Computed values

- BaMoS₃ (Pm3̄m): PBEsol+SOC near-Fermi-level density of states (DOS, window half-width ≈ 0.2 eV) 0.551 states/eV per atom
- CoIrSb2O8 (P-1), +1.5% biaxial strain in the (010) plane: PBEsol near-Fermi-level density of states (DOS, window half-width ≈ 0.4 eV) 0.516 states/eV per atom, strain energy Es 2.815 meV/atom, average in-plane stress (tensile positive) 2.951 GPa
- Hf5MoCo4 (P4/mmm), +3% shear strain between [100] and [001]: LDA calculated electronic band gap 0.00 eV
- Sc₂GaAlN₄ (I4̄): evGW0@r2SCAN calculated electronic band gap 4.15 eV
- In₂Al₄PSb₅ (Cm), (001) in-plane biaxial strain of -3.6%, no out-of-plane cell relaxation: PBEsol average in-plane stress (tensile positive) -5.441 GPa
- Nb₄O₅ (P4₂/nmc), under biaxial strain of +1.2% in the (100) plane: MS2 near-Fermi-level density of states (DOS, window half-width ≈ 0.4 eV) 0.326 states/eV per atom
- TaMo2S3Se3 (Cm): r2SCAN+D3(BJ) E_form -0.98 eV per atom
- Ti3CrCN (Amm2), spins 120° spiral: LDA mean atomic volume 11.3 A^3/atom